When Ba1 P2 Rh2 [I4/mmm] is calculated with r2SCAN, the bulk modulus is 94 GPa. We ran r2SCAN+rVV10 on Sn1 Te3 [P21/m] and found that its density is 6.21 g/cm³, its energy above competing phases is 68 meV/atom, its cohesive energy is 2.82 eV/atom and its states at Fermi level is 0.12 per eV per atom. We ran the study of a defect (r2SCAN, against HSE06's band edges) on nickel incorporated on the aluminum sublattice in ordered Ga0.75Al0.25N [Cm] and found that its defect's formation energy in mid-gap, under the growth that favours it is 3.39 eV. We ran r2SCAN on a neutral N vacancy in CaZn2N2 [P-3m1] and found that its change of the net moment by a vacancy is 0.00 μB. When Co4MnS8 [C2/m] is calculated with r2SCAN, the density is 4.48 g/cm³, the energy above competing phases is 57 meV/atom, the cohesive energy is 4.05 eV/atom and the states at Fermi level is 0.37 per eV per atom. When Cd8 Cr1 Te32 Zn23 [P-42m] is calculated with r2SCAN+rVV10, the volume is 30 Å³/atom. When HfZr3 [P63/mmc] is calculated with r2SCAN, the volume is 23 Å³/atom. When ordered Ge0.5Si0.5S2 [I-4] is calculated with HSE06 with spin-orbit coupling, the computed band gap is 3.5 eV. We ran r2SCAN+rVV10 on Hf2 Na6 O7 [C2/c] and found that its net magnetic moment is 0.0 μB/atom. We ran r2SCAN on the (310) surface of Ga2 Ta3 [P4/mbm] and found that its surface energy is 2.6 J/m2. We ran r2SCAN on MoFe14Co [Cmmm] and found that its largest atomic moment is 2.82 μB, its magnetisation is 2.23 T, its size of the spin polarisation at Fermi level is 17 % and its lead of parallel spins over the best other order is 93 meV per magnetic atom. When Bi3 Mn1 Nb12 O36 [P1] is calculated with HSEsol, the computed band gap is 2.7 eV. When Ga1 O2 Sn1 [R-3m] is calculated with r2SCAN, the formation energy is -1.5 eV/atom. We ran r2SCAN+rVV10 on NiGa2Se4 [P-3m1] and found that its shear modulus is 23 GPa and its Young's modulus is 59 GPa. When Li3PaSe4 [P2/c] is calculated with an optimally tuned hybrid (PBE-based, with a spin-orbit correction), the computed excess of the least direct gap over the band gap, by the optimally tuned hybrid is 0.04 eV. When the (100) surface of Sc2 Si4 Tc3 [P21/c] is calculated with r2SCAN, the work function is 4.5 eV.